Relaxed structures from a DFT study of B at the Σ11 (332)[1-10] symmetric tilt grain boundary in bcc W

They can include metastable forms and reference structures, such as a clean host or a free molecule. Learned potentials proposed many of the starting structures, and made any amorphous part.

A periodic cell (W152), relaxed in r2SCAN with the first 24 atoms held:
152
Lattice="8.9633 5.2552 0 -8.9633 5.2552 0 0 0 26.1958" pbc="T T T"
W 0.105 1.086 0.638
W -4.376 6.341 0.638
W 0.105 6.341 0.638
W 4.587 6.341 0.638
W -6.621 4.921 0.999
W -2.139 4.921 0.999
W 2.342 4.921 0.999
W 6.824 4.921 0.999
W -4.327 3.473 1.905
W 0.154 3.473 1.905
W 4.636 3.473 1.905
W 0.154 8.728 1.905
W -0.154 0.846 24.291
W -4.636 6.1 24.291
W -0.154 6.101 24.291
W 4.327 6.101 24.291
W -2.342 2.294 25.197
W 2.139 2.294 25.197
W -2.342 7.549 25.197
W 2.139 7.549 25.197
W -4.587 3.714 25.558
W -0.105 3.714 25.558
W 4.376 3.714 25.558
W -0.105 8.969 25.558
W -2.102 2.017 2.467
W 2.378 2.016 2.466
W -2.105 7.273 2.465
W 2.378 7.274 2.465
W 0.123 0.578 3.195
W -4.362 5.833 3.195
W 0.123 5.835 3.196
W 4.601 5.834 3.195
W -6.592 4.393 3.831
W -2.109 4.393 3.824
W 2.371 4.392 3.822
W 6.853 4.392 3.823
W -4.361 2.96 4.536
W 0.124 2.958 4.541
W 4.602 2.958 4.542
W 0.121 8.214 4.538
W -2.125 1.518 5.189
W 2.357 1.518 5.197
W -2.126 6.772 5.188
W 2.356 6.779 5.199
W 0.116 0.076 5.873
W -4.367 5.331 5.873
W 0.115 5.334 5.867
W 4.596 5.333 5.865
W -2.133 3.893 6.549
W -6.615 3.893 6.552
W 2.349 3.901 6.55
W -2.133 9.15 6.55
W 0.108 2.451 7.221
W -4.385 7.705 7.22
W 0.1 7.709 7.221
W 4.588 7.71 7.22
W -6.623 6.273 7.925
W -2.151 6.269 7.902
W 2.34 6.278 7.91
W 6.826 6.269 7.899
W 0.099 4.831 8.547
W 4.566 4.831 8.549
W -4.407 4.831 8.554
W 0.112 10.087 8.557
W -2.133 3.391 9.257
W 2.326 3.381 9.263
W -2.183 8.642 9.253
W 2.33 8.663 9.326
W 0.107 1.936 9.889
W -4.435 7.194 9.896
W 0.078 7.183 9.864
W 4.575 7.193 9.86
W -2.177 5.783 10.634
W 6.784 5.791 10.631
W 2.313 5.813 10.695
W -4.352 4.256 11.131
W -0.025 9.492 11.11
W 0.071 4.288 11.152
W 4.558 4.304 11.156
W -6.693 5.464 11.548
W 2.273 3.049 12.092
W -2.199 2.884 12.158
W -2.232 8.146 12.172
W 0.048 1.497 12.429
W -0.01 6.704 12.402
W 4.481 6.729 12.406
W -4.498 6.759 12.433
W 2.212 8.139 12.765
W -4.582 4.256 13.695
W -0.084 4.253 13.718
W 4.413 4.255 13.721
W -0.027 9.529 13.673
W 6.658 5.669 14.148
W -2.326 5.665 14.155
W 2.17 5.658 14.178
W -6.78 5.742 14.27
W -0.085 7.142 14.942
W -0.106 1.881 14.976
W -4.559 7.137 14.988
W 4.392 7.128 14.964
W -2.351 3.301 15.566
W 2.143 3.304 15.585
W 2.153 8.541 15.602
W -2.313 8.562 15.553
W -4.576 4.728 16.303
W -0.099 4.73 16.289
W 4.389 4.726 16.294
W -0.095 9.985 16.292
W -2.337 6.159 16.921
W 2.138 6.154 16.931
W 6.62 6.156 16.924
W -6.825 6.16 16.95
W -0.113 2.328 17.638
W -4.58 7.584 17.639
W -0.103 7.579 17.627
W 4.374 7.577 17.634
W -2.35 3.756 18.294
W 2.13 3.756 18.299
W -2.346 9.011 18.293
W 2.13 9.009 18.303
W -4.592 5.183 18.973
W -0.113 5.186 18.969
W 4.368 5.184 18.971
W -0.116 10.438 18.971
W -2.359 6.613 19.648
W 6.603 6.612 19.648
W 2.122 1.359 19.653
W 2.122 6.612 19.653
W -4.604 2.785 20.325
W -0.126 2.784 20.329
W 4.358 2.784 20.329
W -0.126 8.039 20.324
W -6.847 4.213 21.011
W -2.364 4.212 21.007
W 2.117 4.214 21.011
W 6.599 4.212 21.005
W -0.13 0.389 21.658
W -4.61 5.644 21.659
W -0.13 5.645 21.655
W 4.354 5.645 21.656
W -2.376 1.811 22.374
W 2.106 1.812 22.376
W -2.376 7.066 22.373
W 2.106 7.067 22.373
W -4.608 3.237 23.006
W -0.128 3.238 23.005
W 4.355 3.238 23.005
W -0.129 8.493 23.006
W -6.864 4.671 23.726
W -2.382 4.673 23.725
W 2.099 4.672 23.723
W 6.581 4.673 23.725

A periodic cell (BW151), relaxed in r2SCAN with the first 24 atoms held:
152
Lattice="8.9633 5.2552 0 -8.9633 5.2552 0 0 0 26.1958" pbc="T T T"
W 0.105 1.086 0.638
W -4.376 6.341 0.638
W 0.105 6.341 0.638
W 4.587 6.341 0.638
W -6.621 4.921 0.999
W -2.139 4.921 0.999
W 2.342 4.921 0.999
W 6.824 4.921 0.999
W -4.327 3.473 1.905
W 0.154 3.473 1.905
W 4.636 3.473 1.905
W 0.154 8.728 1.905
W -0.154 0.846 24.291
W -4.636 6.1 24.291
W -0.154 6.101 24.291
W 4.327 6.101 24.291
W -2.342 2.294 25.197
W 2.139 2.294 25.197
W -2.342 7.549 25.197
W 2.139 7.549 25.197
W -4.587 3.714 25.558
W -0.105 3.714 25.558
W 4.376 3.714 25.558
W -0.105 8.969 25.558
W -2.093 2.027 2.479
W 2.391 2.027 2.48
W -2.092 7.282 2.479
W 2.39 7.282 2.479
W 0.145 0.59 3.203
W -4.337 5.844 3.204
W 0.144 5.845 3.204
W 4.626 5.843 3.204
W -6.567 4.408 3.837
W -2.086 4.408 3.838
W 2.396 4.406 3.838
W 6.878 4.406 3.838
W -4.326 2.979 4.554
W 0.157 2.978 4.552
W 4.638 2.978 4.555
W 0.154 8.235 4.551
W -2.084 1.54 5.207
W 2.402 1.541 5.213
W -2.088 6.796 5.214
W 2.398 6.796 5.208
W 0.164 0.103 5.889
W -4.322 5.362 5.893
W 0.162 5.358 5.889
W 4.642 5.353 5.89
W -6.559 3.924 6.568
W -2.078 3.926 6.567
W 2.405 3.919 6.574
W -2.08 9.176 6.575
W 0.171 2.486 7.245
W 0.163 7.742 7.241
W 4.648 7.746 7.245
W -4.316 7.742 7.278
W -2.085 6.308 7.936
W 2.406 6.303 7.933
W 6.884 6.305 7.929
W -6.55 6.308 7.95
W -4.317 4.883 8.584
W 0.169 4.862 8.577
W 4.644 4.864 8.583
W 0.169 10.124 8.577
W -2.068 3.437 9.288
W 2.432 3.424 9.331
W -2.082 8.688 9.326
W 2.414 8.691 9.299
W 0.164 1.996 9.918
W 0.159 7.247 9.896
W 4.645 7.263 9.915
W -4.299 7.249 10.048
W -6.516 5.83 10.715
W -2.086 5.832 10.68
W 2.404 5.812 10.671
W 6.892 5.813 10.658
W -4.287 4.4 11.202
W 0.202 4.362 11.19
W 4.669 4.426 11.189
W 0.156 9.616 11.177
W -2.119 2.973 12.119
W 2.295 8.192 12.113
W 2.466 2.797 12.287
W 0.049 6.769 12.431
W -2.302 8.058 12.441
W 0.099 1.53 12.461
B -4.961 6.221 12.545
W 4.582 6.841 12.475
W -4.648 4.193 13.702
W -0.131 4.206 13.722
W 4.329 4.273 13.685
W -0.204 9.436 13.693
W -2.434 5.642 13.986
W -6.891 5.598 14.082
W 2.084 5.651 14.129
W 6.575 5.668 14.122
W -4.662 7.066 14.746
W -0.207 1.813 14.98
W -0.198 7.063 14.971
W 4.278 7.07 15.007
W 2.079 3.229 15.507
W -2.439 3.26 15.537
W -2.449 8.486 15.521
W 2.039 8.502 15.548
W -4.662 4.704 16.257
W -0.185 4.684 16.266
W 4.307 4.671 16.262
W -0.182 9.934 16.27
W -6.89 6.121 16.875
W -2.44 6.122 16.869
W 2.055 6.108 16.914
W 6.537 6.112 16.91
W -0.176 2.287 17.613
W -4.663 7.54 17.576
W -0.189 7.541 17.613
W 4.3 7.545 17.62
W -2.419 3.723 18.266
W 2.067 3.717 18.258
W -2.423 8.972 18.261
W 2.062 8.978 18.267
W -4.657 5.158 18.935
W -0.18 5.153 18.948
W -0.173 10.408 18.948
W 4.306 5.147 18.951
W 2.07 1.329 19.622
W -2.418 6.583 19.618
W 2.066 6.584 19.629
W 6.55 6.585 19.628
W -4.653 2.762 20.311
W -0.17 2.759 20.308
W 4.309 2.757 20.296
W -0.172 8.016 20.307
W -6.886 4.192 20.988
W -2.406 4.193 20.987
W 2.077 4.19 20.987
W 6.558 4.189 20.988
W -0.163 0.373 21.643
W -4.643 5.628 21.64
W -0.164 5.627 21.641
W 4.319 5.625 21.642
W -2.4 1.797 22.361
W 2.082 1.796 22.356
W -2.401 7.052 22.358
W 2.081 7.052 22.361
W -4.632 3.229 22.994
W -0.15 3.229 22.995
W 4.332 3.227 22.995
W -0.149 8.482 22.995
W -6.875 4.665 23.717
W -2.393 4.665 23.718
W 2.089 4.664 23.716
W 6.57 4.664 23.717

A periodic cell (W152), relaxed in r2SCAN with the first 24 atoms held:
152
Lattice="8.9633 5.2552 0 -8.9633 5.2552 0 0 0 26.1958" pbc="T T T"
W 0.105 1.086 0.638
W -4.376 6.341 0.638
W 0.105 6.341 0.638
W 4.587 6.341 0.638
W -6.621 4.921 0.999
W -2.139 4.921 0.999
W 2.342 4.921 0.999
W 6.824 4.921 0.999
W -4.327 3.473 1.905
W 0.154 3.473 1.905
W 4.636 3.473 1.905
W 0.154 8.728 1.905
W -0.154 0.846 24.291
W -4.636 6.1 24.291
W -0.154 6.101 24.291
W 4.327 6.101 24.291
W -2.342 2.294 25.197
W 2.139 2.294 25.197
W -2.342 7.549 25.197
W 2.139 7.549 25.197
W -4.587 3.714 25.558
W -0.105 3.714 25.558
W 4.376 3.714 25.558
W -0.105 8.969 25.558
W -2.096 2.033 2.471
W 2.386 2.033 2.471
W -2.096 7.288 2.471
W 2.386 7.288 2.471
W 0.136 0.596 3.194
W -4.346 5.851 3.194
W 0.136 5.851 3.194
W 4.617 5.851 3.194
W -6.577 4.417 3.824
W -2.095 4.417 3.824
W 2.387 4.417 3.824
W 6.868 4.417 3.824
W -4.339 2.99 4.541
W 0.143 2.99 4.541
W 4.625 2.99 4.541
W 0.143 8.245 4.541
W -2.1 1.554 5.192
W 2.382 1.554 5.191
W -2.1 6.809 5.192
W 2.382 6.81 5.192
W 0.143 0.12 5.87
W -4.338 5.375 5.87
W 0.144 5.375 5.87
W 4.625 5.375 5.87
W -6.58 3.942 6.549
W -2.099 3.942 6.549
W 2.383 3.942 6.549
W -2.098 9.197 6.549
W 0.142 2.509 7.228
W -4.34 7.764 7.228
W 0.142 7.764 7.228
W 4.623 7.764 7.228
W -6.585 6.33 7.906
W -2.103 6.33 7.906
W 2.379 6.33 7.906
W 6.86 6.33 7.906
W -4.344 4.892 8.557
W 0.138 4.892 8.557
W 4.619 4.892 8.557
W 0.138 10.148 8.557
W -2.103 3.466 9.274
W 2.379 3.467 9.275
W -2.103 8.722 9.274
W 2.379 8.722 9.275
W 0.129 2.031 9.905
W -4.352 7.287 9.905
W 0.129 7.287 9.904
W 4.611 7.287 9.904
W -6.588 5.851 10.627
W -2.106 5.851 10.626
W 2.376 5.851 10.627
W 6.857 5.851 10.626
W -4.34 4.411 11.193
W 0.141 4.411 11.193
W 4.623 4.411 11.193
W 0.141 9.666 11.193
W -2.152 2.963 12.095
W 2.33 2.962 12.095
W -2.151 8.218 12.095
W 2.33 8.216 12.096
W 0.092 1.541 12.461
W -4.389 6.797 12.462
W 0.092 6.796 12.461
W 4.574 6.797 12.462
W -4.595 4.161 13.736
W -0.113 4.161 13.737
W 4.369 4.162 13.736
W -0.112 9.416 13.737
W -6.832 5.582 14.096
W -2.35 5.583 14.096
W 2.131 5.584 14.096
W 6.613 5.582 14.096
W -0.16 1.775 15.007
W -4.642 7.031 15.007
W -0.159 7.03 15.007
W 4.322 7.031 15.007
W -2.393 3.217 15.569
W 2.089 3.217 15.57
W -2.393 8.472 15.569
W 2.089 8.472 15.569
W -4.625 4.654 16.293
W -0.143 4.655 16.293
W 4.338 4.654 16.293
W -0.144 9.91 16.293
W -6.876 6.089 16.923
W -2.395 6.089 16.923
W 2.087 6.089 16.923
W 6.568 6.088 16.923
W -0.151 2.261 17.64
W -4.633 7.516 17.64
W -0.151 7.516 17.64
W 4.331 7.516 17.64
W -2.39 3.698 18.291
W 2.091 3.698 18.291
W -2.39 8.953 18.291
W 2.091 8.953 18.291
W -4.634 5.132 18.969
W -0.152 5.132 18.969
W 4.329 5.132 18.969
W -0.152 10.387 18.969
W 2.089 1.31 19.648
W -2.392 6.565 19.648
W 2.089 6.565 19.648
W 6.571 6.565 19.648
W -4.634 2.744 20.327
W -0.152 2.744 20.326
W 4.329 2.744 20.327
W -0.152 7.999 20.326
W -6.871 4.178 21.005
W -2.389 4.178 21.005
W 2.092 4.178 21.005
W 6.574 4.178 21.005
W -0.149 0.361 21.656
W -4.631 5.616 21.656
W -0.149 5.616 21.656
W 4.333 5.616 21.656
W -2.391 1.788 22.373
W 2.091 1.788 22.373
W -2.391 7.043 22.373
W 2.091 7.043 22.373
W -4.623 3.222 23.003
W -0.141 3.222 23.003
W 4.341 3.222 23.003
W -0.141 8.477 23.003
W -6.87 4.659 23.726
W -2.388 4.659 23.727
W 2.094 4.66 23.726
W 6.575 4.66 23.727

A slab (W151), relaxed in r2SCAN with the first 24 atoms held:
151
Lattice="8.9633 5.2552 0 -8.9633 5.2552 0 0 0 37.74" pbc="T T F"
W -0.148 0.845 16.971
W -4.63 6.1 16.971
W -0.148 6.1 16.971
W 4.334 6.1 16.971
W -2.339 2.294 17.895
W 2.142 2.294 17.895
W -2.339 7.549 17.895
W 2.142 7.549 17.895
W -4.578 3.723 18.23
W -0.096 3.723 18.23
W 4.385 3.723 18.23
W -0.096 8.978 18.23
W 0.093 1.095 19.511
W -4.389 6.35 19.511
W 0.093 6.35 19.511
W 4.575 6.35 19.511
W -6.627 4.922 19.846
W -2.146 4.922 19.846
W 2.336 4.922 19.846
W 6.818 4.922 19.846
W -4.337 3.473 20.771
W 0.145 3.473 20.771
W 4.626 3.473 20.771
W 0.145 8.728 20.771
W -4.632 4.258 6.495
W -0.151 4.258 6.495
W 4.331 4.258 6.495
W -0.151 9.514 6.495
W -6.87 5.618 7.044
W -2.388 5.619 7.044
W 2.093 5.618 7.044
W 6.575 5.619 7.044
W -0.149 1.815 7.635
W -4.631 7.07 7.635
W -0.149 7.07 7.635
W 4.333 7.07 7.635
W -2.389 3.198 8.193
W 2.093 3.197 8.193
W -2.389 8.453 8.193
W 2.093 8.453 8.193
W -4.631 4.665 8.959
W -0.149 4.665 8.959
W 4.333 4.665 8.959
W -0.149 9.92 8.959
W -6.87 6.077 9.61
W -2.388 6.077 9.61
W 2.094 6.077 9.61
W 6.575 6.077 9.61
W -0.146 2.271 10.289
W -4.628 7.527 10.289
W -0.146 7.527 10.289
W 4.336 7.527 10.289
W -2.388 3.698 10.97
W 2.093 3.698 10.97
W -2.388 8.953 10.97
W 2.094 8.953 10.97
W -4.626 5.136 11.668
W -0.144 5.136 11.668
W 4.338 5.136 11.668
W -0.144 10.391 11.668
W 2.094 1.315 12.335
W -2.387 6.57 12.335
W 2.094 6.57 12.335
W 6.576 6.57 12.335
W -4.629 2.752 13.006
W -0.147 2.752 13.006
W 4.334 2.752 13.006
W -0.147 8.008 13.006
W -6.864 4.177 13.691
W -2.382 4.177 13.691
W 2.099 4.177 13.691
W 6.581 4.177 13.691
W -0.144 0.36 14.333
W -4.625 5.615 14.333
W -0.144 5.615 14.333
W 4.338 5.615 14.333
W -2.384 1.786 15.047
W 2.097 1.786 15.047
W -2.384 7.041 15.047
W 2.097 7.041 15.047
W -4.616 3.218 15.681
W -0.135 3.218 15.681
W 4.347 3.218 15.681
W -0.135 8.473 15.681
W -6.863 4.659 16.397
W -2.381 4.659 16.397
W 2.1 4.659 16.397
W 6.582 4.659 16.397
W -2.106 2.032 21.343
W 2.378 2.031 21.347
W -2.107 7.286 21.347
W 2.376 7.288 21.344
W 0.127 0.591 22.061
W -4.355 5.844 22.061
W 0.126 5.846 22.062
W 4.608 5.846 22.062
W -6.587 4.414 22.694
W -2.104 4.414 22.695
W 2.376 4.412 22.693
W 6.86 4.413 22.694
W -4.348 2.989 23.409
W 0.134 2.986 23.406
W 4.615 2.988 23.409
W 0.132 8.242 23.406
W -2.113 1.55 24.048
W 2.373 6.805 24.048
W 2.379 1.552 24.053
W -2.117 6.806 24.054
W 0.134 0.125 24.735
W -4.348 5.382 24.738
W 0.135 5.38 24.735
W 4.615 5.369 24.732
W -6.594 3.941 25.401
W -2.108 3.942 25.401
W 2.373 3.941 25.405
W -2.112 9.196 25.406
W 0.132 2.505 26.066
W -4.351 7.757 26.115
W 0.129 7.76 26.066
W 4.613 7.764 26.072
W -6.584 6.324 26.782
W -2.117 6.325 26.782
W 2.377 6.325 26.767
W 6.851 6.325 26.766
W -4.352 4.895 27.447
W 0.137 4.896 27.445
W 0.121 10.15 27.445
W 4.612 4.886 27.46
W 2.368 3.444 28.137
W -2.1 3.453 28.121
W -2.107 8.699 28.138
W 2.359 8.706 28.121
W 0.131 2.033 28.771
W 0.127 7.288 28.771
W 4.611 7.303 28.783
W -4.352 7.253 28.915
W -6.575 5.844 29.506
W -2.133 5.843 29.51
W 2.369 5.841 29.538
W 6.851 5.841 29.536
W -4.353 4.427 30.048
W 0.142 4.447 30.092
W 4.612 4.448 30.062
W 0.115 9.704 30.092
W -2.106 3.002 30.676
W 2.354 3.012 30.656
W -2.097 8.265 30.658
W 2.361 8.257 30.676
W 0.132 1.628 31.226
W 0.119 6.884 31.226
W 4.606 6.88 31.236

A slab (BW151), relaxed in r2SCAN with the first 24 atoms held:
152
Lattice="8.9633 5.2552 0 -8.9633 5.2552 0 0 0 37.74" pbc="T T F"
W -0.148 0.845 16.971
W -4.629 6.1 16.971
W -0.148 6.1 16.971
W 4.334 6.1 16.971
W -2.339 2.294 17.895
W 2.142 2.294 17.895
W -2.339 7.549 17.895
W 2.142 7.549 17.895
W -4.578 3.723 18.23
W -0.096 3.723 18.23
W 4.385 3.723 18.23
W -0.096 8.978 18.23
W 0.093 1.095 19.511
W 4.575 6.35 19.511
W -4.389 6.35 19.511
W 0.093 6.35 19.511
W -6.627 4.922 19.846
W -2.145 4.922 19.846
W 2.336 4.922 19.846
W 6.817 4.922 19.846
W -4.337 3.473 20.771
W 0.145 3.473 20.771
W 4.626 3.473 20.771
W 0.145 8.728 20.771
W -4.632 4.258 6.495
W -0.151 4.258 6.495
W 4.331 4.258 6.495
W -0.151 9.513 6.495
W -6.87 5.618 7.043
W -2.388 5.618 7.043
W 2.093 5.618 7.043
W 6.575 5.618 7.043
W -0.149 1.815 7.635
W -4.631 7.07 7.635
W -0.149 7.07 7.635
W 4.333 7.07 7.635
W -2.389 3.197 8.193
W 2.093 3.197 8.193
W -2.389 8.452 8.193
W 2.093 8.452 8.193
W -4.63 4.665 8.958
W -0.149 4.665 8.958
W 4.333 4.665 8.958
W -0.149 9.92 8.958
W -6.869 6.077 9.61
W -2.388 6.077 9.61
W 2.094 6.077 9.61
W 6.575 6.077 9.61
W -0.146 2.271 10.288
W -4.627 7.526 10.288
W -0.146 7.526 10.288
W 4.336 7.526 10.288
W -2.388 3.698 10.97
W 2.094 3.698 10.97
W -2.388 8.953 10.969
W 2.094 8.953 10.97
W -4.626 5.136 11.668
W -0.144 5.136 11.668
W 4.338 5.136 11.668
W -0.144 10.391 11.668
W 2.095 1.314 12.335
W -2.387 6.57 12.335
W 2.095 6.569 12.335
W 6.576 6.569 12.335
W -4.629 2.752 13.006
W -0.147 2.752 13.005
W 4.334 2.752 13.006
W -0.147 8.007 13.005
W -6.864 4.177 13.691
W -2.382 4.177 13.691
W 2.099 4.177 13.691
W 6.581 4.177 13.691
W -0.144 0.36 14.332
W -4.625 5.615 14.332
W -0.144 5.615 14.333
W 4.338 5.615 14.333
W -2.384 1.785 15.047
W 2.097 1.785 15.047
W -2.384 7.041 15.047
W 2.097 7.04 15.047
W -4.616 3.218 15.681
W -0.135 3.218 15.68
W 4.347 3.218 15.681
W -0.134 8.473 15.681
W -6.863 4.659 16.397
W -2.382 4.659 16.397
W 2.1 4.659 16.397
W 6.582 4.659 16.396
W -2.105 2.032 21.344
W 2.376 2.031 21.341
W -2.104 7.286 21.341
W 2.376 7.288 21.345
W 0.127 0.591 22.063
W -4.355 5.845 22.06
W 0.126 5.846 22.063
W 4.608 5.848 22.06
W -6.586 4.414 22.697
W -2.104 4.414 22.697
W 2.377 4.415 22.694
W 6.86 4.414 22.694
W -4.348 2.985 23.41
W 0.133 2.986 23.409
W 4.615 2.989 23.399
W 0.133 8.243 23.41
W -2.112 1.55 24.053
W 2.374 1.551 24.053
W -2.112 6.806 24.055
W 2.373 6.806 24.052
W 0.134 0.125 24.737
W -4.347 5.378 24.733
W 0.135 5.38 24.738
W 4.616 5.376 24.74
W -6.591 3.94 25.408
W -2.108 3.94 25.409
W 2.367 3.945 25.405
W -2.106 9.199 25.408
W 0.129 2.509 26.076
W -4.352 7.765 26.063
W 0.132 7.764 26.076
W 4.613 7.767 26.08
W -6.599 6.319 26.768
W -2.105 6.321 26.77
W 2.371 6.326 26.78
W 6.857 6.325 26.78
W -4.35 4.887 27.451
W 0.126 4.899 27.469
W 4.61 4.906 27.452
W 0.133 10.153 27.469
W 2.359 3.447 28.137
W -2.11 3.451 28.142
W -2.103 8.7 28.138
W 2.373 8.706 28.145
W -4.355 7.303 28.653
W 0.131 2.028 28.787
W 0.127 7.285 28.787
W 4.613 7.286 28.789
W -2.159 5.849 29.567
W 2.371 5.822 29.567
W 6.851 5.815 29.566
W -6.541 5.853 29.563
W 0.147 4.437 30.119
W 4.61 4.405 30.091
W -4.35 4.485 30.15
W 0.119 9.696 30.115
W -2.104 3.002 30.689
W 2.377 2.959 30.683
B -4.184 6.771 30.721
W -2.157 8.2 30.701
W 2.368 8.258 30.694
W 0.124 1.633 31.244
W 0.123 6.896 31.241
W 4.608 6.888 31.237

A slab (BW152), relaxed in r2SCAN with the first 24 atoms held:
153
Lattice="8.9633 5.2552 0 -8.9633 5.2552 0 0 0 37.74" pbc="T T F"
W -0.148 0.845 16.971
W -4.629 6.1 16.971
W -0.148 6.1 16.971
W 4.334 6.1 16.971
W -2.339 2.294 17.895
W 2.142 2.294 17.895
W -2.339 7.549 17.895
W 2.142 7.549 17.895
W -4.578 3.723 18.23
W -0.096 3.723 18.23
W 4.385 3.723 18.23
W -0.096 8.978 18.23
W 0.093 1.095 19.511
W 4.575 6.35 19.511
W -4.389 6.35 19.511
W 0.093 6.35 19.511
W -6.627 4.922 19.846
W -2.145 4.922 19.846
W 2.336 4.922 19.846
W 6.817 4.922 19.846
W -4.337 3.473 20.771
W 0.145 3.473 20.771
W 4.626 3.473 20.771
W 0.145 8.728 20.771
W -4.632 4.258 6.495
W -0.151 4.258 6.495
W 4.331 4.258 6.495
W -0.151 9.513 6.495
W -6.87 5.618 7.043
W -2.388 5.618 7.044
W 2.093 5.618 7.044
W 6.575 5.618 7.044
W -0.149 1.815 7.635
W -4.63 7.07 7.635
W -0.149 7.07 7.635
W 4.333 7.07 7.635
W -2.389 3.197 8.193
W 2.093 3.197 8.193
W -2.389 8.453 8.193
W 2.093 8.453 8.193
W -4.63 4.665 8.959
W -0.149 4.665 8.959
W 4.333 4.665 8.959
W -0.149 9.92 8.959
W -6.869 6.077 9.61
W -2.388 6.077 9.61
W 2.094 6.077 9.61
W 6.575 6.077 9.61
W -0.146 2.271 10.289
W -4.627 7.526 10.289
W -0.146 7.526 10.289
W 4.336 7.526 10.289
W -2.388 3.698 10.97
W 2.094 3.698 10.97
W -2.388 8.953 10.97
W 2.094 8.953 10.97
W -4.626 5.136 11.668
W -0.144 5.136 11.668
W 4.338 5.136 11.668
W -0.144 10.391 11.668
W 2.095 1.314 12.335
W -2.387 6.57 12.335
W 2.095 6.57 12.335
W 6.576 6.57 12.335
W -4.629 2.752 13.006
W -0.147 2.752 13.006
W 4.334 2.752 13.006
W -0.147 8.007 13.006
W -6.864 4.177 13.691
W -2.382 4.177 13.691
W 2.099 4.177 13.691
W 6.581 4.177 13.691
W -0.144 0.36 14.333
W -4.625 5.615 14.333
W -0.144 5.615 14.333
W 4.338 5.615 14.333
W -2.384 1.785 15.047
W 2.098 1.785 15.047
W -2.384 7.04 15.047
W 2.098 7.041 15.047
W -4.616 3.218 15.681
W -0.135 3.218 15.681
W 4.347 3.218 15.681
W -0.134 8.473 15.681
W -6.863 4.659 16.396
W -2.381 4.659 16.397
W 2.1 4.659 16.397
W 6.582 4.659 16.397
W -2.106 2.032 21.346
W 2.376 2.032 21.341
W -2.105 7.287 21.345
W 2.376 7.288 21.343
W 0.125 0.59 22.059
W -4.354 5.845 22.059
W 0.127 5.846 22.061
W 4.609 5.846 22.062
W -6.586 4.413 22.694
W -2.104 4.413 22.696
W 2.378 4.416 22.692
W 6.859 4.413 22.697
W -4.348 2.987 23.411
W 0.134 2.988 23.41
W 4.615 2.99 23.408
W 0.134 8.242 23.411
W 2.37 1.551 24.043
W -2.111 1.55 24.055
W -2.109 6.805 24.053
W 2.371 6.804 24.052
W 0.132 0.123 24.735
W -4.344 5.379 24.734
W 0.135 5.378 24.739
W 4.616 5.38 24.74
W -6.59 3.941 25.401
W -2.11 3.942 25.409
W 2.373 3.946 25.412
W -2.11 9.198 25.408
W 0.125 2.507 26.078
W -4.345 7.764 26.074
W 0.13 7.76 26.079
W 4.61 7.762 26.083
W -6.589 6.326 26.737
W -2.106 6.322 26.776
W 2.372 6.327 26.778
W 6.85 6.322 26.779
W -4.339 4.891 27.444
W 0.123 10.149 27.437
W 0.124 4.892 27.464
W 4.615 4.899 27.467
W 2.37 3.468 28.116
W -2.103 8.701 28.146
W 2.365 8.701 28.132
W -2.125 3.443 28.154
W 0.126 2.021 28.78
W -4.345 7.291 28.78
W 0.135 7.278 28.791
W 4.593 7.287 28.803
W -6.587 5.866 29.372
W -2.126 5.812 29.563
W 2.368 5.793 29.582
W 6.853 5.822 29.575
W -4.381 4.447 30.144
W 0.118 4.422 30.123
W 4.611 4.433 30.122
W 0.124 9.678 30.15
W -2.119 2.977 30.712
W 2.371 2.956 30.692
W -2.125 8.223 30.705
W 2.345 8.301 30.754
W 0.12 6.868 31.247
W 0.227 1.563 31.279
W -4.376 6.868 31.259
W 4.595 6.888 31.257
B -7.01 5.213 31.415
